Simulation summary

- GeSe2 (Fdd2): DFT (PBE) atomic volume 29.6 Å³ per atom
- tungsten disulfide (WS2), neutral W-site vacancy (VW) in a sheet, supercell size: 36 atoms: HSE06 hybrid DFT conduction band minimum below the vacuum level 5.31 eV
- MnFePdNi(110) (Pmm2, orthorhombic), 4.3 Å thick film: DFT (PBEsol) electronic density of states near the Fermi level (within about 0.2 eV) 0.920 states/eV per atom, spin polarization ratio near the Fermi energy -55.57 %, maximum local spin moment 3.673 Bohr magnetons
- Ga2Al3P2As3(100) (Imm2, orthorhombic), 4.0 Å thick film: DFT (PBEsol) ionization potential 5.76 eV
- NaLiAsPN4 (I-4), neutral P-on-Li antisite, 32-atom cell, from the pure elements: r²SCAN+D4 formation energy 5.75 eV
- trirutile magnesium tantalate(001), 13.8 Å thick film: DFT (PBE) conduction band minimum below the vacuum level 4.77 eV
- YSc5N6 (C2/m, monoclinic), neutral interstitial Li (Li_i), 24-atom simulation cell, with respect to the elemental phases: DFT (PBEsol) (remark: doubtful: it includes the strain energy of another functional's geometry) formation energy 2.43 eV
- FePtPd2Ni4 (P4mm, tetragonal): r2SCAN meta-GGA electronic density of states near the Fermi level (within about 0.4 eV) 0.912 states/eV per atom, spin polarization ratio near the Fermi energy -62.69 %, maximum local spin moment 3.264 Bohr magnetons